Relaxed structures from a DFT study of Ni at the coincidence interface of Ru(0001) with Si-terminated 3C-SiC(111)

They can include metastable forms and reference structures, such as a clean host or a free molecule. Learned potentials proposed many of the starting structures, and made any amorphous part.

A periodic cell (C36NiRu83Si36), relaxed in r2SCAN with the first 30 atoms held:
156
Lattice="8.1126 4.6838 0 -8.1126 4.6838 0 0 0 25.0647" pbc="T T T"
Si 0.049 0.054 21.236
Si -2.673 1.611 21.236
Si 2.736 1.611 21.236
Si -5.365 3.158 21.236
Si 0.044 3.159 21.236
Si 5.453 3.158 21.236
Si -2.655 4.737 21.236
Si 2.754 4.737 21.236
Si 0.032 6.295 21.236
C 0.943 1.608 21.711
C -1.761 6.291 21.711
C 3.647 6.291 21.711
C -1.761 3.169 21.886
C 3.648 3.169 21.886
C -4.466 4.73 21.921
C 0.943 4.73 21.921
C 6.351 4.73 21.921
C 0.943 7.853 21.886
Ru -1.768 1.61 23.75
Ru 0.943 1.608 23.803
Ru -5.817 3.943 23.75
Ru -0.408 3.943 23.75
Ru 5 3.943 23.75
Ru -3.108 3.953 23.75
Ru 2.301 3.953 23.75
Ru -4.472 6.295 23.75
Ru -1.761 6.291 23.803
Ru 0.937 6.294 23.75
Ru 3.647 6.291 23.803
Ru -0.404 8.637 23.75
Ru -3.103 2.395 0.77
Ru -0.419 2.392 0.768
Ru 2.305 2.396 0.77
Ru -7.166 4.718 0.771
Ru -4.465 4.731 0.776
Ru -1.758 4.718 0.769
Ru 0.943 4.73 0.773
Ru 3.651 4.719 0.771
Ru 6.352 4.73 0.776
Ru -3.123 7.076 0.771
Ru -0.399 7.079 0.771
Ru 2.286 7.076 0.771
Ru -1.76 1.607 2.898
Ru 0.946 1.607 2.914
Ru -5.814 3.949 2.9
Ru -0.406 3.949 2.91
Ru 5.003 3.949 2.9
Ru -3.111 3.951 2.897
Ru 2.297 3.952 2.896
Ru -4.465 6.291 2.902
Ru -1.758 6.29 2.913
Ru 0.945 6.29 2.899
Ru 3.651 6.291 2.916
Ru -0.407 8.634 2.901
Ru -0.41 2.389 5.039
Ru -7.167 4.725 5.043
Ru -1.76 4.725 5.042
Ru 3.65 4.726 5.043
Ru -3.113 7.074 5.043
Ru 2.296 7.075 5.043
Ru -3.108 2.388 5.053
Ru 2.3 2.387 5.052
Ru -4.464 4.729 5.063
Ru 0.945 4.729 5.058
Ru 6.353 4.728 5.063
Ru -0.404 7.072 5.053
Ru -1.748 1.614 7.191
Ru 0.941 1.609 7.194
Ru -3.103 3.947 7.194
Ru 2.3 3.942 7.185
Ru -5.821 3.954 7.197
Ru -0.412 3.95 7.197
Ru 4.997 3.952 7.196
Ru -4.458 6.297 7.197
Ru -1.76 6.285 7.194
Ru 0.954 6.294 7.187
Ru 3.651 6.292 7.2
Ru -0.404 8.624 7.198
Ru -3.11 2.378 9.312
Ru -0.391 2.399 9.309
Ru 2.28 2.379 9.317
Ru -7.174 4.749 9.314
Ru -4.46 4.731 9.296
Ru -1.742 4.729 9.329
Ru 0.939 4.724 9.285
Ru 3.639 4.74 9.312
Ru 6.354 4.732 9.294
Ru -3.095 7.07 9.312
Ru -0.412 7.051 9.316
Ru 2.308 7.072 9.314
Ru -1.783 1.593 11.36
Ru -5.792 3.923 11.355
Ni -0.382 3.911 11.388
Ru 5.024 3.92 11.352
Ru -3.099 3.989 11.355
Ru 2.302 3.991 11.357
Ru -4.499 6.287 11.359
Ru 0.912 6.271 11.36
Ru -0.396 8.671 11.36
Ru -1.757 6.286 11.513
Ru 3.651 6.296 11.531
Ru 0.936 1.627 11.561
Si 0.013 3.215 13.614
Si -2.609 1.599 13.655
Si -5.398 3.228 13.661
Si 5.419 3.226 13.659
Si -2.706 4.691 13.656
Si 2.706 4.682 13.653
Si -5.306 6.288 13.659
Si 0.096 6.296 13.657
Si 0.001 9.361 13.661
C 0.939 1.608 14.184
C -1.766 6.296 14.198
C 3.642 6.293 14.195
C -1.759 3.173 14.33
C 0.929 4.724 14.345
C 3.642 3.173 14.357
C -4.469 4.732 14.373
C 6.345 4.732 14.373
C 0.939 7.854 14.362
Si 0.94 1.609 16.158
Si -1.76 3.17 16.206
Si 3.644 3.17 16.221
Si -4.468 4.732 16.228
Si 0.936 4.727 16.212
Si 6.348 4.731 16.228
Si -1.764 6.293 16.162
Si 3.645 6.291 16.161
Si 0.94 7.853 16.223
C -0.848 1.611 16.816
C -3.569 3.155 16.815
C 1.834 3.157 16.817
C -6.28 4.744 16.821
C -0.872 4.742 16.816
C 4.537 4.743 16.823
C -3.552 6.294 16.823
C 1.854 6.289 16.815
C -0.869 7.84 16.824
Si -0.851 1.61 18.713
Si -3.568 3.159 18.712
Si 1.837 3.16 18.713
Si -6.276 4.74 18.715
Si -0.867 4.738 18.712
Si 4.541 4.739 18.716
Si -3.555 6.293 18.716
Si 1.853 6.29 18.712
Si -0.866 7.844 18.716
C 0.029 0.032 19.332
C -2.644 1.606 19.331
C 2.763 1.606 19.332
C -5.375 3.186 19.329
C 0.033 3.187 19.331
C 5.441 3.187 19.333
C -2.675 4.715 19.331
C 2.732 4.715 19.332
C 0.059 6.289 19.331

A periodic cell (C36NiRu83Si36), relaxed in r2SCAN with the first 30 atoms held:
156
Lattice="8.1126 4.6838 0 -8.1126 4.6838 0 0 0 25.0647" pbc="T T T"
Si 0.049 0.054 21.236
Si -2.673 1.611 21.236
Si 2.736 1.611 21.236
Si -5.365 3.158 21.236
Si 0.044 3.159 21.236
Si 5.453 3.158 21.236
Si -2.655 4.737 21.236
Si 2.754 4.737 21.236
Si 0.032 6.295 21.236
C 0.943 1.608 21.711
C -1.761 6.291 21.711
C 3.647 6.291 21.711
C -1.761 3.169 21.886
C 3.648 3.169 21.886
C -4.466 4.73 21.921
C 0.943 4.73 21.921
C 6.351 4.73 21.921
C 0.943 7.853 21.886
Ru -1.768 1.61 23.75
Ru 0.943 1.608 23.803
Ru -5.817 3.943 23.75
Ru -0.408 3.943 23.75
Ru 5 3.943 23.75
Ru -3.108 3.953 23.75
Ru 2.301 3.953 23.75
Ru -4.472 6.295 23.75
Ru -1.761 6.291 23.803
Ru 0.937 6.294 23.75
Ru 3.647 6.291 23.803
Ru -0.404 8.637 23.75
Ru -3.103 2.396 0.767
Ru -0.418 2.393 0.771
Ru 2.305 2.396 0.766
Ru -7.165 4.72 0.768
Ru -4.463 4.731 0.775
Ru -1.757 4.72 0.768
Ru 0.945 4.731 0.773
Ru 3.65 4.719 0.771
Ru 6.354 4.732 0.773
Ru -3.122 7.077 0.77
Ru -0.399 7.082 0.77
Ru 2.286 7.077 0.77
Ru -1.761 1.608 2.897
Ru 0.946 1.609 2.911
Ru -5.814 3.951 2.898
Ru -3.11 3.953 2.901
Ru -0.406 3.951 2.898
Ru 2.297 3.953 2.901
Ru 5.003 3.95 2.897
Ru -4.465 6.293 2.897
Ru -1.758 6.292 2.912
Ru 0.944 6.292 2.896
Ru 3.65 6.294 2.912
Ru -0.407 8.639 2.902
Ru -3.105 2.389 5.044
Ru -0.406 2.394 5.045
Ru 2.303 2.388 5.042
Ru -7.164 4.73 5.043
Ru -1.757 4.731 5.043
Ru 3.65 4.729 5.041
Ru -3.111 7.077 5.037
Ru -0.402 7.077 5.041
Ru 2.297 7.077 5.038
Ru -4.461 4.733 5.061
Ru 0.943 4.735 5.057
Ru 6.353 4.737 5.056
Ru -1.736 1.622 7.176
Ru 0.933 1.62 7.174
Ru -3.105 3.944 7.188
Ru -0.408 3.939 7.179
Ru 2.303 3.946 7.185
Ru -5.818 3.955 7.188
Ru 5 3.957 7.188
Ru -4.449 6.301 7.185
Ru -1.755 6.298 7.187
Ru 0.955 6.302 7.186
Ru 3.651 6.295 7.189
Ru -0.404 8.63 7.191
Ru -3.104 2.385 9.308
Ni -0.368 2.378 9.276
Ru 2.282 2.38 9.297
Ru -4.458 4.736 9.287
Ru -1.764 4.74 9.306
Ru 0.946 4.722 9.287
Ru 3.652 4.742 9.305
Ru 6.364 4.743 9.3
Ru -7.177 4.76 9.307
Ru -3.093 7.078 9.304
Ru -0.406 7.059 9.306
Ru 2.312 7.074 9.303
Ru -0.378 3.87 11.318
Ru -3.104 3.995 11.347
Ru 2.325 3.987 11.347
Ru -1.743 1.637 11.351
Ru -5.791 3.919 11.354
Ru 5.04 3.92 11.357
Ru -4.495 6.295 11.351
Ru 0.922 6.274 11.357
Ru -0.386 8.659 11.352
Ru 0.959 1.596 11.506
Ru -1.749 6.281 11.505
Ru 3.66 6.29 11.488
Si -2.609 1.591 13.645
Si -5.395 3.216 13.66
Si 0.015 3.225 13.659
Si 5.42 3.215 13.662
Si -2.702 4.679 13.657
Si 2.708 4.678 13.658
Si -5.318 6.286 13.661
Si 0.1 6.283 13.661
Si 0.007 9.362 13.662
C 0.935 1.609 14.208
C -1.764 6.286 14.201
C 3.646 6.286 14.199
C -1.765 3.162 14.346
C 3.643 3.165 14.358
C -4.472 4.728 14.367
C 0.94 4.728 14.371
C 6.348 4.727 14.367
C 0.941 7.85 14.36
Si 0.94 1.607 16.168
Si -1.764 3.164 16.216
Si 3.644 3.166 16.223
Si -4.469 4.728 16.226
Si 0.942 4.727 16.228
Si 6.349 4.728 16.226
Si -1.763 6.288 16.164
Si 3.646 6.289 16.164
Si 0.941 7.851 16.223
C -0.849 1.607 16.823
C -3.572 3.154 16.821
C 1.837 3.154 16.826
C -6.279 4.74 16.825
C -0.871 4.738 16.821
C 4.538 4.739 16.824
C -3.552 6.29 16.823
C 1.858 6.29 16.824
C -0.868 7.837 16.823
Si -0.852 1.607 18.716
Si -3.569 3.159 18.715
Si 1.839 3.158 18.717
Si -6.275 4.737 18.717
Si -0.867 4.737 18.715
Si 4.542 4.737 18.717
Si -3.555 6.291 18.716
Si 1.854 6.291 18.716
Si -0.866 7.842 18.716
C 0.029 0.03 19.333
C -2.645 1.604 19.333
C 2.764 1.604 19.334
C -5.375 3.185 19.333
C 0.033 3.185 19.333
C 5.442 3.185 19.333
C -2.675 4.714 19.333
C 2.734 4.714 19.334
C 0.059 6.288 19.332

A periodic cell (C36NiRu83Si36), relaxed in r2SCAN with the first 30 atoms held:
156
Lattice="8.1126 4.6838 0 -8.1126 4.6838 0 0 0 25.0647" pbc="T T T"
Si 0.049 0.054 21.236
Si -2.673 1.611 21.236
Si 2.736 1.611 21.236
Si -5.365 3.158 21.236
Si 0.044 3.159 21.236
Si 5.453 3.158 21.236
Si -2.655 4.737 21.236
Si 2.754 4.737 21.236
Si 0.032 6.295 21.236
C 0.943 1.608 21.711
C -1.761 6.291 21.711
C 3.647 6.291 21.711
C -1.761 3.169 21.886
C 3.648 3.169 21.886
C -4.466 4.73 21.921
C 0.943 4.73 21.921
C 6.351 4.73 21.921
C 0.943 7.853 21.886
Ru -1.768 1.61 23.75
Ru 0.943 1.608 23.803
Ru -5.817 3.943 23.75
Ru -0.408 3.943 23.75
Ru 5 3.943 23.75
Ru -3.108 3.953 23.75
Ru 2.301 3.953 23.75
Ru -4.472 6.295 23.75
Ru -1.761 6.291 23.803
Ru 0.937 6.294 23.75
Ru 3.647 6.291 23.803
Ru -0.404 8.637 23.75
Ru -3.105 2.396 0.766
Ru -0.418 2.392 0.766
Ru 2.304 2.396 0.765
Ru -7.167 4.721 0.766
Ru -4.465 4.732 0.774
Ru -1.758 4.72 0.768
Ru 0.944 4.731 0.774
Ru 3.65 4.72 0.768
Ru 6.352 4.732 0.774
Ru -3.123 7.077 0.767
Ru -0.4 7.08 0.766
Ru 2.285 7.076 0.767
Ru -1.762 1.608 2.891
Ru 0.944 1.609 2.915
Ru -5.816 3.95 2.892
Ru -0.407 3.95 2.894
Ru 5.001 3.95 2.893
Ru -3.113 3.953 2.892
Ru 2.296 3.953 2.891
Ru -4.466 6.292 2.893
Ru -1.76 6.293 2.908
Ru 0.942 6.292 2.892
Ru 3.648 6.293 2.908
Ru -0.408 8.637 2.892
Ru -3.113 2.392 5.034
Ru -0.415 2.394 5.031
Ru 2.301 2.393 5.032
Ru -7.171 4.724 5.032
Ru -1.764 4.73 5.034
Ru 3.648 4.73 5.035
Ru -3.113 7.077 5.033
Ru -0.407 7.072 5.034
Ru 2.294 7.074 5.034
Ru -4.465 4.732 5.056
Ru 0.943 4.732 5.056
Ru 6.351 4.732 5.056
Ru -1.759 1.615 7.175
Ru 0.944 1.61 7.163
Ru -3.112 3.944 7.187
Ru 2.3 3.948 7.175
Ru -5.819 3.952 7.175
Ru -0.418 3.96 7.179
Ru 4.996 3.957 7.188
Ru -4.453 6.301 7.179
Ru -1.76 6.294 7.192
Ru 0.951 6.298 7.187
Ru 3.648 6.294 7.192
Ru -0.408 8.623 7.179
Ru -3.119 2.385 9.306
Ru -0.386 2.386 9.257
Ru 2.278 2.374 9.257
Ru -4.469 4.738 9.291
Ru -1.772 4.742 9.306
Ru 0.944 4.727 9.29
Ru 3.646 4.74 9.306
Ru 6.36 4.737 9.291
Ru -7.174 4.755 9.257
Ru -3.098 7.081 9.306
Ru -0.411 7.06 9.305
Ru 2.303 7.074 9.307
Ru -1.776 1.617 11.358
Ni 0.944 1.61 11.364
Ru -5.814 3.936 11.358
Ru -0.372 3.881 11.36
Ru 5.031 3.926 11.36
Ru -3.104 3.991 11.361
Ru 2.31 3.963 11.357
Ru -4.543 6.299 11.36
Ru 0.906 6.282 11.361
Ru -0.365 8.701 11.36
Ru -1.761 6.295 11.504
Ru 3.647 6.295 11.488
Si 0.023 0.018 13.666
Si -2.604 1.601 13.666
Si 2.775 1.603 13.666
Si -5.395 3.221 13.666
Si 0.025 3.194 13.666
Si 5.424 3.22 13.672
Si -2.699 4.68 13.672
Si 2.71 4.678 13.666
Si 0.099 6.282 13.672
C -1.763 6.289 14.206
C 3.646 6.289 14.201
C 0.941 1.605 14.262
C -1.762 3.167 14.362
C 3.645 3.165 14.362
C -4.471 4.731 14.372
C 0.941 4.723 14.372
C 6.354 4.729 14.372
C 0.941 7.851 14.362
Si 0.942 1.606 16.183
Si -1.762 3.165 16.227
Si 3.644 3.167 16.227
Si -4.47 4.728 16.232
Si 0.944 4.726 16.232
Si 6.352 4.731 16.232
Si -1.762 6.29 16.171
Si 3.646 6.29 16.168
Si 0.943 7.852 16.227
C -0.85 1.608 16.838
C -3.572 3.154 16.827
C 1.839 3.157 16.838
C -6.276 4.737 16.838
C -0.869 4.74 16.827
C 4.54 4.741 16.827
C -3.551 6.291 16.827
C 1.858 6.29 16.827
C -0.867 7.839 16.827
Si -0.853 1.608 18.722
Si -3.57 3.158 18.719
Si 1.841 3.161 18.722
Si -6.273 4.735 18.722
Si -0.866 4.737 18.718
Si 4.542 4.738 18.719
Si -3.555 6.291 18.718
Si 1.855 6.291 18.719
Si -0.865 7.843 18.718
C 0.029 0.03 19.338
C -2.646 1.605 19.338
C 2.765 1.604 19.338
C -5.374 3.184 19.338
C 0.034 3.186 19.337
C 5.442 3.186 19.335
C -2.675 4.714 19.335
C 2.735 4.715 19.339
C 0.06 6.288 19.335

A periodic cell (C36NiRu83Si36), relaxed in r2SCAN with the first 30 atoms held:
156
Lattice="8.1126 4.6838 0 -8.1126 4.6838 0 0 0 25.0647" pbc="T T T"
Si 0.049 0.054 21.236
Si -2.673 1.611 21.236
Si 2.736 1.611 21.236
Si -5.365 3.158 21.236
Si 0.044 3.159 21.236
Si 5.453 3.158 21.236
Si -2.655 4.737 21.236
Si 2.754 4.737 21.236
Si 0.032 6.295 21.236
C 0.943 1.608 21.711
C -1.761 6.291 21.711
C 3.647 6.291 21.711
C -1.761 3.169 21.886
C 3.648 3.169 21.886
C -4.466 4.73 21.921
C 0.943 4.73 21.921
C 6.351 4.73 21.921
C 0.943 7.853 21.886
Ru -1.768 1.61 23.75
Ru 0.943 1.608 23.803
Ru -5.817 3.943 23.75
Ru -0.408 3.943 23.75
Ru 5 3.943 23.75
Ru -3.108 3.953 23.75
Ru 2.301 3.953 23.75
Ru -4.472 6.295 23.75
Ru -1.761 6.291 23.803
Ru 0.937 6.294 23.75
Ru 3.647 6.291 23.803
Ru -0.404 8.637 23.75
Ru -3.105 2.396 0.767
Ru -0.419 2.392 0.771
Ru 2.304 2.396 0.767
Ru -7.167 4.72 0.768
Ru -4.465 4.731 0.777
Ru -1.759 4.72 0.768
Ru 0.943 4.731 0.775
Ru 3.65 4.72 0.771
Ru 6.352 4.731 0.776
Ru -3.123 7.076 0.767
Ru -0.4 7.08 0.77
Ru 2.286 7.077 0.767
Ru -1.762 1.608 2.897
Ru 0.945 1.607 2.918
Ru -5.817 3.949 2.897
Ru 5 3.949 2.897
Ru -3.111 3.952 2.896
Ru -0.408 3.95 2.899
Ru 2.295 3.952 2.897
Ru -4.465 6.293 2.897
Ru -1.762 6.291 2.918
Ru 0.943 6.291 2.898
Ru 3.648 6.293 2.918
Ru -0.408 8.636 2.896
Ru -3.107 2.391 5.04
Ru -0.411 2.392 5.043
Ru 2.301 2.392 5.041
Ru -7.171 4.725 5.041
Ru -1.762 4.724 5.043
Ru 3.647 4.728 5.044
Ru -3.118 7.077 5.041
Ru -0.406 7.074 5.043
Ru 2.29 7.077 5.042
Ru -4.465 4.731 5.059
Ru 0.943 4.731 5.056
Ru 6.351 4.731 5.054
Ru -1.753 1.614 7.184
Ru 0.944 1.608 7.191
Ru -3.123 3.949 7.172
Ru 2.297 3.942 7.188
Ru -5.811 3.961 7.173
Ru -0.414 3.955 7.189
Ru 4.994 3.957 7.185
Ru -4.458 6.285 7.172
Ru -1.762 6.292 7.19
Ru 0.951 6.298 7.188
Ru 3.647 6.293 7.191
Ru -0.409 8.626 7.184
Ni -4.463 4.733 9.224
Ru -3.122 2.386 9.306
Ru -0.401 2.394 9.309
Ru 2.297 2.366 9.305
Ru -7.168 4.74 9.307
Ru -1.784 4.742 9.307
Ru 0.945 4.733 9.29
Ru 3.641 4.736 9.309
Ru 6.354 4.733 9.289
Ru -3.105 7.069 9.307
Ru -0.411 7.065 9.308
Ru 2.316 7.089 9.307
Ru -5.735 3.945 11.332
Ru -3.146 4.022 11.331
Ru -4.513 6.23 11.331
Ru -1.809 1.602 11.355
Ru -0.386 3.933 11.358
Ru 5.032 3.915 11.355
Ru 2.302 3.978 11.358
Ru 0.916 6.285 11.358
Ru -0.392 8.679 11.355
Ru 0.933 1.616 11.492
Ru -1.75 6.3 11.495
Ru 3.649 6.281 11.492
Si -5.411 3.22 13.649
Si -2.688 4.665 13.649
Si -5.301 6.301 13.649
Si -2.604 1.6 13.664
Si 0.019 3.221 13.662
Si 5.423 3.222 13.664
Si -8.106 4.68 13.664
Si 2.709 4.683 13.662
Si 0.098 6.282 13.662
C 0.948 1.607 14.195
C -1.765 6.285 14.194
C 3.643 6.295 14.195
C -1.758 3.164 14.361
C 3.648 3.173 14.362
C -4.466 4.729 14.352
C 0.942 4.729 14.375
C 6.35 4.729 14.375
C 0.937 7.85 14.362
Si 0.945 1.606 16.163
Si -1.76 3.167 16.223
Si 3.646 3.17 16.223
Si -4.466 4.729 16.217
Si 0.942 4.729 16.231
Si 6.351 4.729 16.231
Si -1.763 6.289 16.163
Si 3.646 6.293 16.163
Si 0.94 7.85 16.223
C -0.844 1.607 16.825
C -3.571 3.156 16.821
C 1.838 3.155 16.825
C -6.276 4.74 16.821
C -0.869 4.741 16.825
C 4.539 4.743 16.825
C -3.552 6.291 16.821
C 1.858 6.292 16.825
C -0.868 7.837 16.825
Si -0.849 1.608 18.717
Si -3.569 3.16 18.715
Si 1.839 3.159 18.717
Si -6.274 4.738 18.715
Si -0.866 4.739 18.717
Si 4.542 4.739 18.717
Si -3.555 6.291 18.715
Si 1.855 6.292 18.717
Si -0.865 7.842 18.717
C 0.03 0.03 19.333
C -2.644 1.606 19.333
C 2.764 1.604 19.334
C -5.374 3.186 19.334
C 0.034 3.186 19.334
C 5.442 3.186 19.333
C -2.675 4.715 19.334
C 2.734 4.714 19.334
C 0.06 6.289 19.334

A slab (C36NiRu84Si36, net moment 8.7 μB), relaxed in r2SCAN with the first 30 atoms held:
157
Lattice="8.1126 4.6838 0 -8.1126 4.6838 0 0 0 35.72" pbc="T T F"
Si 0.049 0.054 14.022
Si -2.673 1.611 14.022
Si 2.736 1.611 14.022
Si -5.365 3.158 14.022
Si 0.044 3.159 14.022
Si 5.453 3.158 14.022
Si -2.655 4.737 14.022
Si 2.754 4.737 14.022
Si 0.032 6.295 14.022
C 0.943 1.608 14.496
C -1.761 6.291 14.496
C 3.647 6.291 14.496
C -1.761 3.169 14.671
C 3.648 3.169 14.671
C -4.466 4.73 14.707
C 0.943 4.73 14.707
C 6.351 4.73 14.707
C 0.943 7.853 14.671
Ru -1.768 1.61 16.535
Ru -5.817 3.943 16.535
Ru -0.408 3.943 16.535
Ru 5 3.943 16.535
Ru -3.108 3.953 16.535
Ru 2.301 3.953 16.535
Ru -4.472 6.295 16.535
Ru 0.937 6.294 16.535
Ru -0.404 8.637 16.535
Ru 0.943 1.608 16.589
Ru -1.761 6.291 16.589
Ru 3.647 6.291 16.589
Ni 3.647 3.169 5.101
Si 0.041 0.045 6.493
Si -2.662 1.606 6.49
Si 2.756 1.623 6.493
Si -5.368 3.17 6.493
Si 0.043 3.17 6.49
Si 5.432 3.17 6.493
Si -2.664 4.731 6.49
Si 2.754 4.714 6.493
Si 0.043 6.292 6.493
C 0.947 1.606 7.074
C -1.761 3.169 7.086
C -4.468 4.733 7.081
C 0.947 4.731 7.081
C 6.35 4.726 7.081
C -1.762 6.295 7.074
C 3.644 6.289 7.074
C 0.943 7.853 7.088
C 3.647 3.169 7.2
Si 0.945 1.609 8.986
Si -1.761 3.169 8.991
Si 3.647 3.169 9.041
Si -4.465 4.733 8.993
Si 0.945 4.729 8.993
Si 6.349 4.729 8.993
Si -1.763 6.293 8.986
Si 3.647 6.289 8.986
Si 0.943 7.853 8.995
C -0.855 1.607 9.599
C -3.566 3.165 9.599
C 1.837 3.165 9.618
C -6.27 4.734 9.602
C -0.862 4.734 9.599
C 4.549 4.738 9.618
C -3.557 6.287 9.618
C 1.849 6.291 9.602
C -0.862 7.849 9.602
Si -0.856 1.608 11.502
Si -3.565 3.166 11.502
Si 1.838 3.166 11.511
Si -6.27 4.733 11.504
Si -0.862 4.733 11.502
Si 4.549 4.737 11.511
Si -3.558 6.288 11.511
Si 1.848 6.291 11.503
Si -0.862 7.85 11.503
C 0.032 0.034 12.113
C -2.645 1.608 12.116
C 2.761 1.605 12.116
C -5.372 3.183 12.113
C 0.033 3.184 12.116
C 5.445 3.183 12.116
C -2.671 4.715 12.116
C 2.736 4.718 12.116
C 0.057 6.289 12.113
Ru -3.103 2.396 18.617
Ru -0.419 2.394 18.618
Ru 2.305 2.397 18.617
Ru -7.166 4.719 18.618
Ru -4.464 4.732 18.62
Ru -1.758 4.719 18.618
Ru 0.944 4.732 18.62
Ru 3.651 4.719 18.618
Ru 6.352 4.732 18.62
Ru -3.123 7.077 18.618
Ru -0.399 7.08 18.617
Ru 2.285 7.077 18.618
Ru -1.759 1.609 20.745
Ru -5.817 3.951 20.746
Ru -3.112 3.951 20.745
Ru -0.408 3.951 20.746
Ru 2.296 3.951 20.745
Ru 5 3.951 20.746
Ru -4.463 6.293 20.745
Ru 0.945 6.293 20.745
Ru -0.408 8.635 20.745
Ru 0.944 1.609 20.759
Ru -1.76 6.293 20.759
Ru 3.648 6.293 20.759
Ru -3.108 2.392 22.89
Ru -0.41 2.392 22.89
Ru 2.301 2.392 22.89
Ru -7.168 4.729 22.89
Ru -4.463 4.732 22.896
Ru -1.759 4.729 22.89
Ru 0.945 4.732 22.896
Ru 3.649 4.729 22.89
Ru 6.354 4.732 22.896
Ru -3.114 7.076 22.89
Ru -0.404 7.076 22.89
Ru 2.295 7.076 22.89
Ru -1.757 1.611 25.027
Ru 0.947 1.61 25.026
Ru -5.814 3.952 25.028
Ru -3.108 3.952 25.027
Ru -0.406 3.952 25.028
Ru 2.3 3.952 25.027
Ru 5.003 3.952 25.028
Ru -4.462 6.295 25.027
Ru -1.758 6.294 25.026
Ru 0.947 6.295 25.027
Ru 3.651 6.294 25.026
Ru -0.404 8.636 25.027
Ru -3.107 2.392 27.163
Ru -0.402 2.393 27.163
Ru 2.301 2.392 27.163
Ru -7.163 4.734 27.163
Ru -4.459 4.735 27.166
Ru -1.755 4.734 27.163
Ru 0.95 4.735 27.166
Ru 3.654 4.734 27.163
Ru 6.358 4.735 27.166
Ru -3.107 7.077 27.163
Ru -0.403 7.076 27.163
Ru 2.302 7.077 27.163
Ru -1.754 1.613 29.209
Ru 0.95 1.612 29.212
Ru -5.811 3.954 29.209
Ru -3.106 3.953 29.209
Ru -0.403 3.954 29.209
Ru 2.303 3.953 29.209
Ru 5.006 3.954 29.209
Ru -4.458 6.297 29.209
Ru -1.754 6.296 29.212
Ru 0.95 6.297 29.209
Ru 3.654 6.296 29.212
Ru -0.401 8.637 29.209
